DFT results

compound, symmetry, system, theory, substitution energy [eV]
trigonal Pb₆SSe₃Te₂, #156, "Li_{Pb} center (site 6 of 6), 1 of 18 replaced", MACE-MPA-0 (machine-learned potential), -0.62
rhombohedral SnSi₃, #160, "Sb_{Si} center (next to 3 Si and 1 Sn), 1 of 21 replaced", DFT (PBEsol), 0.45